r2SCAN run on orthorhombic PbS [Cmcm] finished: magnetization M = 0.0 μ_B/atom
r2SCAN run on tetragonal PmTl6In [P4/mmm] (remark: 4f moments left out) finished: magnetization M = 0.0 μ_B/atom
optB86b-vdW run on rhombohedral InSnCl3 [R-3] finished: magnetization M = 0.0 μ_B/atom
vdW-DF-cx run on SnGeO3 [R-3] finished: magnetization M = 0.0 μ_B/atom
r2SCAN run on tetragonal TaNbO5 [I4/mmm] finished: magnetization M = 0.0 μ_B/atom
r2SCAN run on orthorhombic LuGaC [Cmcm] finished: magnetization M = 0.0 μ_B/atom
r2SCAN run on AuSb8 [P-3m1] finished: magnetization M = 0.0 μ_B/atom
PBEsol run on orthorhombic MgRhSi [Pnma] finished: magnetization M = 0.0 μ_B/atom
r2SCAN run on tetragonal ThPt2 [I4/mmm] finished: magnetization M = 0.0 μ_B/atom
PBEsol run on tetragonal KPb4S5 [I4/m] finished: magnetization M = 0.0 μ_B/atom
r²SCAN+rVV10 run on tetragonal BaF6 [I4_1/amd] finished: magnetization M = 0.0 μ_B/atom
r2SCAN run on triclinic W2Mn2Al11 [P-1] finished: magnetization M = 0.0 μ_B/atom
r2SCAN run on trigonal BaCu2 [P-3m1] finished: magnetization M = 0.0 μ_B/atom
r2SCAN run on orthorhombic URuGa2 [Cmcm] finished: magnetization M = 0.5 μ_B/atom
r²SCAN+rVV10 run on cubic Na3YF6 [Fm-3m] finished: magnetization M = 0.0 μ_B/atom
r2SCAN run on YOs2SiC [Cmcm] finished: magnetization M = 0.0 μ_B/atom
r2SCAN run on trigonal SrMn2Bi2 [P-3m1] finished: magnetization M = 0.0 μ_B/atom
r2SCAN run on tetragonal BeGa2S4 [I-4] finished: magnetization M = 0.0 μ_B/atom
r2SCAN run on SrMg2Pt2 [I4/mmm] finished: magnetization M = 0.0 μ_B/atom
r²SCAN+rVV10 run on orthorhombic Cd3In2Te5Cl2 [Pmma] finished: magnetization M = 0.0 μ_B/atom
r²SCAN+rVV10 run on tetragonal LaGa4 [I4/mmm] finished: magnetization M = 0.0 μ_B/atom
r²SCAN+rVV10 run on monoclinic As2S3 [C2] finished: magnetization M = 0.0 μ_B/atom
PBEsol run on tetragonal RhPt4SnP [P4/mmm] finished: magnetization M = 0.0 μ_B/atom
r2SCAN run on orthorhombic Li5TaS4Br2 [Amm2] finished: magnetization M = 0.0 μ_B/atom